Crystal, Case, Functional, Remark, Result
crystalline InGaZnO₄ (R3m) containing 4.9×10²⁰ cm⁻³ of substitutional Zr on 4% of the Zn positions, "layered Ga/Zn ordering, periodically repeated neutral impurities, r2SCAN lattice of the pure host crystal, spin-orbit coupling not included", TASK on r²SCAN geometries, not checked against measurements, EF − EC 1.039 eV
amorphous In₂O₃ (a-In₂O₃), "O atom (bonded to 3 In; 3.48 Å from the defect) at interstitial H (charge -1; as a hydroxyl; nearest metals In at 2.5 Å, In at 2.6 Å, In at 2.8 Å, In at 2.8 Å and In at 3.0 Å)", DFT-r2SCAN, "not checked against measurements; a learned potential made the glass; it may ionize in a larger cell; metals trap two of the electrons, and in HSE06 such forms are almost never as stable as charge +1; includes a lasting rearrangement of the glass; without the cell's charged background, about 0.2 eV higher per unit of positive charge; with the core hole its sign may differ", "initial-state O 1s core-level binding energy shift relative to the O average in the defect-free film -0.18 eV; initial-state contribution to the O 1s binding energy shift, referenced to the same atom with no defect present 0.22 eV"
bare monoclinic ZrO2(-111), "intact adsorbed ClF3, coverage 0.75 per nm²", r²SCAN on r²SCAN+rVV10 geometries, "at best metastable, as a reacted form is lower", vacuum-level shift upon adsorption (vs. the adsorbate-free surface) 0.64 eV
"indium zinc oxide (amorphous, 2 In per 1 Zn)", metal with a share of the trapped electrons at interstitial H (charge -1; with two electrons trapped on metals), HSE06 ΔSCF on r²SCAN geometries, not checked against measurements; a learned potential made the glass; most sites may ionize in a larger cell; some sites aren't minima in HSE06; most sites include a lasting rearrangement of the glass; most sites are probably less stable than at charge +1, "In 3d XPS BE shift variability between sites where the probed atom is In (1 SD, n = 49) 0.33 eV"
interstitial oxygen close to the interface of SiO₂ with the (112̄0) face of 4H-SiC, "d = 7.4 Å into 4H-SiC (interface 2), q = +2: 1 C + 2 Si bonded, q = -2: 4 Si bonded", DFT-HSE06, one site in one model; a metastable level; its depth differs with its charge; this method missed its lab check; includes rebonding, configuration-coordinate difference ΔQ between the -1 and -2 charge states 12.8 amu^½ Å
the aqueous cleavage of the Si-H bond of SiH(GeH3)F-H (a cluster model of SiGe) by OH⁻, "3 further explicit waters, etchant at 1 mol/L, associative path", ωB97M-V/SMD//B3LYP-D4, "this method missed its lab check; rough, as its top isn't a saddle", activation free energy at 25 °C (largest rise from the reactants or any earlier minimum) 44.6 kJ/mol; log10 of the reaction rate per bond in 1/s from the Eyring equation at 25 °C with 1 M etchant 5.0
Pca2₁ Hf₀.₅Zr₀.₅O₂, "(101) layer under equibiaxial strain of -1%, one Hf₁₆Zr₁₆O₆₄ special quasi-random cell, domain-wall-free switching with interchange of spacer and polar sublayers", DFT (LDA), not checked against measurements, "ferroelectric switching energy barrier 79.2 meV per formula unit; c-axis spontaneous polarization, half the polarization change on switching 58.8 μC/cm2"
"Ge dangling bond backed by Si_2Ge, with added Cl, in the interface region of SiO₂ on a strain-relaxed Si₀.₂₅Ge₀.₇₅(001) substrate", "z = 1.4 Å into Si₀.₂₅Ge₀.₇₅, with z = 0 at interface 1", HISS, "one site in one model; the site was built around H, so may be tight; a lower structure may be missing; not checked against measurements", "passivation energy ΔE_pass w.r.t. molecular Cl₂ at EF − E_VBM = Eg/2 in Si₀.₂₅Ge₀.₇₅ (< 0 if exothermic) -1.76 eV; passivation energy ΔE_pass with HCl as precursor and 1/2 H₂ as by-product (negative = exothermic), EF at midgap of Si₀.₂₅Ge₀.₇₅ -0.74 eV"